Compound & System & Theory & Remark & log10 of the relative uptake rate on Cu(111) versus Si$_3$N$_4$ at 150 °C & log10 of the relative uptake rate on Cu(111) versus Si$_3$N$_4$ at 250 °C & log10 of the relative uptake rate on Cu(111) versus Si$_3$N$_4$ at 350 °C \\
\hline
bare Cu(111) versus amorphous Si$_3$N$_4$ with 4.3 NH$_2$ and 4.3 NH per nm² & initial uptake of tetrakis(tert-butoxo)hafnium after the inhibitor acetic acid (100 Pa; a layer with a one-molecule gap in each cell wherever it stays), under 10 Pa of precursor & transition-state theory on optB88-vdW//r²SCAN+rVV10 (no better than guessing on published processes) & r2SCAN+rVV10 missed its lab check on sticking probabilities; first steps on ideal surfaces, not a film's selectivity; one patch of a glass that a learned potential made; the slab has a lower form; this approach missed its lab check on selectivity; uptake on Cu(111) is rough & -0.6 & -0.1 & 0.3 \\